BaLaPd2As2 (#164), neutral lanthanum vacancy (VLa), 24 atoms/cell by r²SCAN => avg. 1NN radial relaxation around the defect (+ outward, − inward) -0.013 Å, maximum host-atom displacement Δr_max 0.039 Å
Ti6TaAlC4 (#187), neutral titanium vacancy (VTi) (site 2 of 3), 48 atoms/cell by r²SCAN => avg. 1NN radial relaxation around the defect (+ outward, − inward) 0.047 Å, maximum host-atom displacement Δr_max 0.111 Å
YbCo2 (Fd-3m), neutral Co-on-Yb antisite, 24-atom cell by GGA-PBEsol => avg. 1NN radial relaxation around the defect (+ outward, − inward) -0.067 Å, maximum host-atom displacement Δr_max 0.108 Å
Si6C5Ge (C222), neutral Ge-on-Si antisite (3-fold site), 72-atom cell by r²SCAN => avg. 1NN radial relaxation around the defect (+ outward, − inward) 0.074 Å, maximum host-atom displacement Δr_max 0.080 Å
Sc4Pd2NiZn (#166), neutral palladium vacancy (VPd), 32 atoms/cell by r²SCAN => avg. 1NN radial relaxation around the defect (+ outward, − inward) -0.016 Å, maximum host-atom displacement Δr_max 0.101 Å
Cd5ZnS4Se2 (P3m1), neutral S vacancy (site 1 of 4), 36-atom cell by r²SCAN => avg. 1NN radial relaxation around the defect (+ outward, − inward) -0.304 Å, maximum host-atom displacement Δr_max 0.673 Å
MgTi2Pd4Zn (#166), neutral palladium vacancy (VPd) (14-fold site), 32 atoms/cell by r²SCAN => avg. 1NN radial relaxation around the defect (+ outward, − inward) -0.016 Å, maximum host-atom displacement Δr_max 0.106 Å
Sn2Pt2S5Se3 (Pm), neutral S vacancy (site 5 of 5), 24-atom cell by r²SCAN+D3(BJ) => avg. 1NN radial relaxation around the defect (+ outward, − inward) 0.100 Å, maximum host-atom displacement Δr_max 0.230 Å